GaCoF₆ (R3̄) | r²SCAN (remark: doubtful: the run may have ended in a false, metastable or unconverged electronic or spin state) | DOS near EF (about ±0.2 eV): 0.648 states/eV per atom
VIr4Ni3 (I4/mmm) | PBEsol+SOC | DOS near EF (about ±0.2 eV): 1.151 states/eV per atom
TiNb₂Ru₄Al (R3̄m), -2% (0001) biaxial strain | HSE | DOS near EF (about ±0.2 eV): 0.198 states/eV per atom | strain energy Es: 17.09 meV per atom | mean in-plane stress σ∥ (positive = tensile): -9.691 GPa
BaCrS₂ (P4/nmm), +3% (001) biaxial strain | TM | DOS near EF (about ±0.2 eV): 0.188 states/eV per atom | near-EF spin polarization: 92.29 % | maximum site-projected spin moment: 3.550 μ_B | strain energy Es: 19.32 meV per atom | mean in-plane stress σ∥ (positive = tensile): 4.147 GPa
Ni₅GaSe₂ (I4/mmm), -1% (001) biaxial strain | HSE | DOS near EF (about ±0.2 eV): 0.267 states/eV per atom
Pb₅Bi₂O₂ (P4/mmm), lattice parameters set to Ba₅Bi₂O₂ values | GGA-PBEsol (remark: doubtful) | DOS near EF (about ±0.2 eV): 0.154 states/eV per atom
RhCuAl₃ (I4mm) | BEEF-vdW | DOS near EF (about ±0.2 eV): 0.394 states/eV per atom
Hf4Al3 (P6/mmm), +1.5% biaxial strain in the (0001) plane | r²SCAN | DOS near EF (about ±0.2 eV): 0.357 states/eV per atom | strain energy Es: 7.559 meV per atom | mean in-plane stress σ∥ (positive = tensile): 4.114 GPa